{"compound": "K4(CO3)2·3H2O", "space_group": "#15", "system": "(110) surface plane", "method": "DFT (r2SCAN)", "surface energy [J/m2]": 0.3}
{"compound": "barium magnesium phosphide (Ba2MgP2)", "space_group": "#36", "system": "(021) surface plane", "method": "r2SCAN+rVV10", "remark": "may be polar", "surface energy [J/m2]": 0.8}